{"formula": "PbSb2O6-type SrSb2O6", "sg": "P-31m", "case": "(10-11) surface, 14.0 Å film", "xc": "DFT-LDA", "remark": "doubtful: it includes the strain energy of another functional's geometry", "E_surf [J m-2]": 1.1}
{"formula": "bcc Nb", "case": "(111) surface plane, 5.6 Å thin film", "xc": "r²SCAN", "remark": "doubtful: it includes the strain energy of another functional's geometry", "E_surf [J m-2]": 2.5, "experiment": "Nb (Im-3m): mean surface energy = 2.1 J/m² (high temperature, printed temperature unit doubtful)"}
{"formula": "Cu2CdSn", "sg": "P-6m2", "case": "(11-20) surface plane, 6.3 Å thin film", "xc": "PET-MAD-S 1.6 (machine-learned potential)", "E_surf [J m-2]": 0.9}
{"formula": "omega-phase Ti", "case": "(10-10) surface plane, 9.0 Å thin film", "xc": "r²SCAN", "E_surf [J m-2]": 2.3, "experiment": "Ti (phase not stated): mean surface energy = 1.69 J/m² (at the melting point)"}
{"formula": "CrB-type NbB", "sg": "Cmcm", "case": "(001) surface, 4.7 Å film", "xc": "GGA-PBEsol", "E_surf [J m-2]": 3.6}
{"formula": "RuNiSi4", "sg": "P4/mmm", "case": "(101) surface plane, 12.7 Å thin film", "xc": "MACE-MPA-0 (machine-learned potential)", "E_surf [J m-2]": 1.1}
{"formula": "InGaAl2N4", "sg": "Cm", "case": "(010) surface plane, 4.9 Å thin film", "xc": "PET-MAD-S 1.6+D3(BJ) (machine-learned potential)", "E_surf [J m-2]": 2.2}
{"formula": "Ge3C", "sg": "P3m1", "case": "(11-20) surface plane, 3.6 Å thin film", "xc": "vdW-DF-cx", "remark": "doubtful: it includes the strain energy of another functional's geometry", "E_surf [J m-2]": 0.6}
{"formula": "SrAu2As2", "sg": "P4/nmm", "case": "(100) surface, 6.8 Å film", "xc": "PET-OMAD-S (machine-learned potential)", "E_surf [J m-2]": 0.5}
{"formula": "alpha-cristobalite SiO2", "case": "(001) surface plane, 7.0 Å thin film", "xc": "PBE+D3", "remark": "doubtful: it includes the strain energy of another functional's geometry", "E_surf [J m-2]": 2.0, "experiment": "SiO2 (phase not stated): mean surface energy = 0.307 J/m² (silica)"}
{"formula": "Cd5Se3Te2", "sg": "Imm2", "case": "(100) surface plane, 9.0 Å thin film", "xc": "PBEsol+D3(BJ)", "remark": "doubtful: it includes the strain energy of another functional's geometry", "E_surf [J m-2]": 0.5}
{"formula": "CuCrF4", "sg": "Cmmm", "case": "(100) surface plane, 13.5 Å thin film", "xc": "GGA-PBE", "E_surf [J m-2]": 0.7}
{"formula": "WCrSi4", "sg": "C2/m", "case": "(100) surface, 11.5 Å film", "xc": "r²SCAN", "remark": "doubtful", "E_surf [J m-2]": 2.5}
{"formula": "Nb2MnSi6", "sg": "C222", "case": "(001) surface, 13.1 Å film", "xc": "GGA-PBE", "E_surf [J m-2]": 1.9}
{"formula": "In2AlAsSb2", "sg": "P3m1", "case": "(11-20) surface plane, 4.4 Å thin film", "xc": "GGA-PBEsol", "E_surf [J m-2]": 0.4}
{"formula": "IrRh", "sg": "Pmmm", "case": "(110) surface plane, 8.9 Å thin film", "xc": "MS2", "remark": "doubtful: it includes the strain energy of another functional's geometry", "E_surf [J m-2]": 2.7}
{"formula": "MgZnO2", "sg": "R3m", "case": "(11-20) surface plane, 6.5 Å thin film", "xc": "MACE-MPA-0 (machine-learned potential)", "E_surf [J m-2]": 1.1}
{"formula": "CdSiAs2", "sg": "R3m", "case": "(11-20) surface, 6.1 Å film", "xc": "MACE-MPA-0 (machine-learned potential)", "E_surf [J m-2]": 0.2}
{"formula": "MgCdTe2", "sg": "R3m", "case": "(11-20) surface plane, 7.0 Å thin film", "xc": "GGA-PBE", "E_surf [J m-2]": 0.3}
{"formula": "NbC", "sg": "P63/mmc", "case": "(10-10) surface, 9.6 Å film", "xc": "GGA-PBE", "E_surf [J m-2]": 2.0, "experiment": "NbC (Fm-3m): mean surface energy = 2.35 J/m²"}
{"formula": "rocksalt MgO", "case": "(110) surface plane, 10.5 Å thin film", "xc": "PW91", "remark": "doubtful: it includes the strain energy of another functional's geometry", "E_surf [J m-2]": 2.2, "experiment": "MgO (Fm-3m): surface energy = 1.2 J/m² (single crystal, solid-vapour)"}
{"formula": "Al4GeO8", "sg": "C2/m", "case": "(001) surface, 15.1 Å film", "xc": "GGA-PBEsol", "E_surf [J m-2]": 1.7}
{"formula": "stolzite (PbWO4)", "case": "(001) surface plane, 8.9 Å thin film", "xc": "GGA-PBE", "remark": "doubtful: it includes the strain energy of another functional's geometry", "E_surf [J m-2]": 0.3}
{"formula": "WTiO4", "sg": "I-4m2", "case": "(100) surface plane, 7.8 Å thin film", "xc": "GGA-PBEsol", "E_surf [J m-2]": 1.0}
{"formula": "Hf2TiCN2", "sg": "I4/mmm", "case": "(001) surface plane, 6.9 Å thin film", "xc": "DFT-LDA", "remark": "doubtful: it includes the strain energy of another functional's geometry", "E_surf [J m-2]": 1.5}
{"formula": "Ni2GeSi", "sg": "P2_1/m", "case": "(001) surface plane, 11.3 Å thin film", "xc": "GGA-PBEsol", "E_surf [J m-2]": 1.7}
{"formula": "InPbTe2", "sg": "P4/mmm", "case": "(110) surface plane, 6.3 Å thin film", "xc": "PET-OMat-S (machine-learned potential)", "E_surf [J m-2]": 0.1}
{"formula": "ThCoGa4", "sg": "Cmcm", "case": "(110) surface plane, 4.0 Å thin film", "xc": "r²SCAN", "E_surf [J m-2]": 1.3}
{"formula": "SiAl2", "sg": "P-3m1", "case": "(10-10) surface plane, 7.4 Å thin film", "xc": "PBE+D3", "remark": "doubtful: it includes the strain energy of another functional's geometry", "E_surf [J m-2]": 1.1}
{"formula": "SiC", "sg": "R-3m", "case": "(11-20) surface plane, 9.3 Å thin film", "xc": "Tersoff (force field)", "E_surf [J m-2]": 2.3, "experiment": "SiC (phase not stated): mean surface energy = 2.8 J/m² (ceramic)"}
{"formula": "PbCdTe2", "sg": "R-3m", "case": "(11-20) surface, 6.6 Å film", "xc": "MACE-MPA-0 (machine-learned potential)", "E_surf [J m-2]": 0.3}
{"formula": "Hf2Zr3N5", "sg": "C2/m", "case": "(100) surface plane, 13.9 Å thin film", "xc": "MACE-MPA-0 (machine-learned potential)", "E_surf [J m-2]": 2.5}